DFT results

## In3AlN4 in Amm2, neutral O interstitial, 32-atom cell, from the pure elements
HSE06 hybrid DFT results
remark: doubtful: it includes the strain energy of another functional's geometry
defect formation enthalpy ΔH_f: -0.34 eV

## VCo2Pt in P4/mmm, neutral V vacancy, 32-atom cell, from the pure elements
DFT (PBEsol) results
remark: doubtful
defect formation enthalpy ΔH_f: 2.72 eV